## barium hexagallate (space group No. 186)
DFT-HSE06 results
enthalpy of formation: -2.03 eV per atom

## Zr₂Ir₆B (311) surface (space group No. 225)
DFT-r2SCAN results
electron work function: 4.56 eV

## Mg3VO4 (space group Cmmm)
r2SCAN+U results
highest magnetic moment on any atom: 2.20 μB
μ_0M: 0.00 T
energy by which FM order is favored over the best competing order: -139 meV per magnetic atom

## La₂MgO₄ (space group No. 64), Ca_La defect
r2SCAN, against HSE06's band edges results
depth ΔE of the deepest defect level from the closer of E_c and E_v: 0.88 eV
acceptor energy level E_A measured from the top of the valence band: 0.88 eV
classical capture barrier: 1.19 eV
acceptor PL peak energy: 2.49 eV

## Ca₂LaGa₃ZrSi₂O₁₄ (space group No. 5), temperature: 300
PET-MAD, anharmonic (SCPH), on a structure that the potential relaxed and DFT didn't results
lattice anharmonicity σ at 300 K (SCPH with a machine-learned force field, zero-point effects omitted): 0.20

## ordered K₀.₅Li₀.₅Ba₀.₅Sr₀.₅H₃ (space group No. 216)
r2SCAN+U ΔSCF, scaled to measurement results
remark: in a strongly distorted host
predicted lowest Ce³⁺ 4f → 5d excitation energy: 2.11 eV

## La₄FeIr₅ (space group No. 12)
DFT-PBEsol results
bulk elastic modulus: 126 GPa

## PtSnF₆ (space group No. 148)
DFT-r2SCAN results
highest magnetic moment on any atom: 1.37 μB
μ_0M: 0.00 T
energy by which FM order is favored over the best competing order: -8 meV per magnetic atom

## GaNb₃O₆ (space group No. 193)
DFT-r2SCAN results
calculated energy band gap: 0.48 eV

## LiNd₃CuHf(SO₄)₄(TeO₃)₄ (space group No. 1)
r2SCAN+U results
shear modulus: 29 GPa
elastic modulus: 74 GPa

## KScZr2O2N2 (space group R3m)
DFT-r2SCAN results
shear modulus: 93 GPa
elastic modulus: 232 GPa

## Y₂PtN₂ (space group No. 139)
r2SCAN+rVV10 results
calculated density: 8.95 g cm⁻³
energy above the convex hull of competing phases: -34 meV atom⁻¹
cohesive energy: 6.55 eV per atom
total density of states (TDOS) at E_F: 0.06 per eV per atom

## Zn₁₆Sn₈O₃₁Se (space group No. 8)
r2SCANh results
net magnetic moment μ: 0.00 μB per atom

## Ag₆BiO₈(CO₃) (space group No. 160)
r2SCAN+rVV10 results
enthalpy of formation: -0.42 eV per atom

## SrHfSb2 (space group R-3m)
DFT-r2SCAN results
shear modulus: 34 GPa
elastic modulus: 85 GPa

## Ti5Os2O2 (space group I4/mmm)
DFT-r2SCAN results
energy above the convex hull of competing phases: 27 meV atom⁻¹
total density of states (TDOS) at E_F: 0.16 per eV per atom

## titanium monosulfide (space group No. 59)
r2SCAN+rVV10 results
shear modulus: 91 GPa
elastic modulus: 223 GPa

## NaCo₂PtGeO₈ (space group No. 12)
DFT-r2SCAN results
remark: the magnetic order is undecided
highest magnetic moment on any atom: 0.35 μB
μ_0M: 0.07 T
absolute value of the spin polarization at E_F: 100 %
energy by which FM order is favored over the best competing order: 0.0 meV per magnetic atom

## LiSr2SbTe (space group P63/mmc), neutral Te vacancy
r2SCAN+rVV10 results
vacancy-induced change in total magnetic moment: 0.00 μB

## vanadium(V) oxide (space group No. 75)
DFT-r2SCAN results
bulk elastic modulus: 30 GPa
measured: V2O5 (Pmmn): bulk modulus = 50 GPa

## Hf₃ZrO (space group No. 8)
DFT-r2SCAN results
average volume per atom: 18.6 Å3/atom

## Pb₂Ni₂O₇ (space group No. 227)
DFT-r2SCAN results
enthalpy of formation: -0.94 eV per atom

## Hf₂N₃H₂ (space group No. 194)
r2SCAN+D4 results
remark: the magnetic order is undecided
net magnetic moment μ: 0.08 μB per atom

## Ca3Pb2SnTe6 (space group C2/m), interstitial H
the study of a defect (r2SCAN+rVV10, against HSE06's band edges) results
defect formation energy E_f (E_F at midgap, most favorable chemical potentials): 1.64 eV